DFT results

[HSE] orthorhombic SrInI2Br (space group Cmcm, #63): calculated band gap = 3.5 eV
[r2SCAN+rVV10] orthorhombic TaMo3Se2S6 (space group Pmm2, #25): elastic constant (C44) = 12.6 GPa, elastic constant (C55) = 78.4 GPa, elastic constant (C66) = 13.2 GPa